Simulation summary

According to r2SCAN meta-GGA, Br₂Cl₂MgNa₂ in Cmmm has a wavenumber of the lowest-lying optical phonon at the Brillouin zone centre (negative if imaginary) of 77.27 cm⁻¹.
According to DFT (PBEsol), β-uranium sesquinitride has a wavenumber of the lowest-lying optical phonon at the Brillouin zone centre (negative if imaginary) of 107.0 cm⁻¹.
At the PET-MAD-S 1.6 (machine-learned potential) level, niobium oxide arsenate in P4/nmm shows a wavenumber of the lowest-lying optical phonon at the Brillouin zone centre (negative if imaginary) of -88.40 cm⁻¹.
According to PET-OMat-S (machine-learned potential), LaNiRuSn₂ in P4/nmm has a wavenumber of the lowest-lying optical phonon at the Brillouin zone centre (negative if imaginary) of 48.16 cm⁻¹.
At the DFT (PBEsol) level, ordered In₀.₅Ga₀.₅As in P3m1 (lattice fixed to that of InGaSb₂) shows a wavenumber of the lowest-lying optical phonon at the Brillouin zone centre (negative if imaginary) of 53.41 cm⁻¹.
According to HISS, C₂CaCoOs in I4̄m2 has a wavenumber of the lowest-lying optical phonon at the Brillouin zone centre (negative if imaginary) of 89.63 cm⁻¹.
At the MACE-MPA-0 (machine-learned potential) level, Al₃GaO₈Zn₂ in Cm shows a wavenumber of the lowest-lying optical phonon at the Brillouin zone centre (negative if imaginary) of 106.1 cm⁻¹.
According to HSE06+D3(BJ), C₃₀H₃₂N₂O₂ in P1̄ (pressure: 2 GPa) (remark: doubtful: the cell isn't fully relaxed) has a wavenumber of the lowest-lying optical phonon at the Brillouin zone centre (negative if imaginary) of 54.59 cm⁻¹.
At the PET-OMat-S (machine-learned potential) level, YSc2InN4 in Pmmm shows a wavenumber of the lowest-lying optical phonon at the Brillouin zone centre (negative if imaginary) of 111.9 cm⁻¹.
At the PET-MAD-S 1.6 (machine-learned potential) level, ordered Sn₀.₂Si₀.₈C in P3m1 shows a wavenumber of the lowest-lying optical phonon at the Brillouin zone centre (negative if imaginary) of 102.7 cm⁻¹.
According to SevenNet-0 (machine-learned potential), Co₂FeGa in P4/mmm has a wavenumber of the lowest-lying optical phonon at the Brillouin zone centre (negative if imaginary) of 93.08 cm⁻¹.
According to HSE03, BaPdSr₃ in I4mm has a wavenumber of the lowest-lying optical phonon at the Brillouin zone centre (negative if imaginary) of 54.87 cm⁻¹.
According to DFT (PBEsol), CdO₈S₂Sr in R3̄ has a wavenumber of the lowest-lying optical phonon at the Brillouin zone centre (negative if imaginary) of 72.10 cm⁻¹.
At the PET-OMat-S (machine-learned potential) level, LiNaNb₂Te₄ in P3̄m1 shows a wavenumber of the lowest-lying optical phonon at the Brillouin zone centre (negative if imaginary) of 28.85 cm⁻¹.
According to DFT (PBEsol), GaLi₇ in P1̄ has a wavenumber of the lowest-lying optical phonon at the Brillouin zone centre (negative if imaginary) of 107.7 cm⁻¹.
According to MACE-MPA-0 (machine-learned potential), CCa₂Ni₆Si in R3̄m has a wavenumber of the lowest-lying optical phonon at the Brillouin zone centre (negative if imaginary) of 93.07 cm⁻¹.
According to HSE06 hybrid DFT, ordered V₃Sn₀.₅Ge₀.₅ in Pm3̄ has a wavenumber of the lowest-lying optical phonon at the Brillouin zone centre (negative if imaginary) of 120.2 cm⁻¹.
At the DFT (PBEsol) level, Mg3In2O6 in R3m shows a wavenumber of the lowest-lying optical phonon at the Brillouin zone centre (negative if imaginary) of 57.56 cm⁻¹, a mean electronic dielectric constant ε_∞ of 3.944 and a long-wavelength refractive index n_∞ averaged over polarisation directions of 1.986.
According to MACE-MPA-0+D3(BJ) (machine-learned potential), LaSc₃Se₆ in Imm2 has a wavenumber of the lowest-lying optical phonon at the Brillouin zone centre (negative if imaginary) of -45.51 cm⁻¹.
According to DFT-LDA, Ir₂NiSn in P4/mmm has a wavenumber of the lowest-lying optical phonon at the Brillouin zone centre (negative if imaginary) of 93.90 cm⁻¹.
According to PET-OMat-S (machine-learned potential), AlCdY in P6₃/mmc has a wavenumber of the lowest-lying optical phonon at the Brillouin zone centre (negative if imaginary) of -98.78 cm⁻¹.
At the MACE-MPA-0 (machine-learned potential) level, AsCuTe₃ in Cmc2₁ shows a wavenumber of the lowest-lying optical phonon at the Brillouin zone centre (negative if imaginary) of 12.47 cm⁻¹.
According to PET-OMAD-S (machine-learned potential), Pb2Sn2AsSb3 in C2/m has a wavenumber of the lowest-lying optical phonon at the Brillouin zone centre (negative if imaginary) of 50.41 cm⁻¹.
According to r2SCAN meta-GGA, InPbBi in Cm has a wavenumber of the lowest-lying optical phonon at the Brillouin zone centre (negative if imaginary) of 11.18 cm⁻¹.
According to SevenNet-l3i5 (machine-learned potential), BaIn₄O₈Sr in P3̄1m has a wavenumber of the lowest-lying optical phonon at the Brillouin zone centre (negative if imaginary) of -145.8 cm⁻¹.
At the DFT (PBEsol) level, AlLiSe₄Zn₂ in I4̄ shows a wavenumber of the lowest-lying optical phonon at the Brillouin zone centre (negative if imaginary) of 70.48 cm⁻¹, a mean electronic dielectric constant ε_∞ of 6.193 and a long-wavelength refractive index n_∞ averaged over polarisation directions of 2.489.
At the PET-OMat-S (machine-learned potential) level, HfZrTa2N4 in R3m shows a wavenumber of the lowest-lying optical phonon at the Brillouin zone centre (negative if imaginary) of 83.19 cm⁻¹.
At the MACE-MPA-0 (machine-learned potential) level, KNa₂O₄P in I4̄2m shows a wavenumber of the lowest-lying optical phonon at the Brillouin zone centre (negative if imaginary) of 95.32 cm⁻¹.
At the DFT (PBEsol) level, CuRbSe in P6₃/mmc shows a wavenumber of the lowest-lying optical phonon at the Brillouin zone centre (negative if imaginary) of 47.77 cm⁻¹, a photon energy at which the absorption coefficient reaches 10 μm⁻¹ of 2.337 eV, a reflectivity at 589 nm of 22.09 %, an index of refraction n for 589 nm light of 2.721, an extinction coefficient k at 589 nm of 0.353 and an index of refraction n for 193 nm light of 1.874.
According to optPBE-vdW, C₁₀H₂CuF₁₂O₄ in P1̄ has a wavenumber of the lowest-lying optical phonon at the Brillouin zone centre (negative if imaginary) of 30.58 cm⁻¹.
At the Stillinger-Weber (force field) level, Cd₃SSe₅Zn₃ in P3m1 shows a wavenumber of the lowest-lying optical phonon at the Brillouin zone centre (negative if imaginary) of 33.97 cm⁻¹.
At the MACE-MPA-0 (machine-learned potential) level, Cr₄Fe₂Ni₃Pt in P4mm shows a wavenumber of the lowest-lying optical phonon at the Brillouin zone centre (negative if imaginary) of 78.59 cm⁻¹.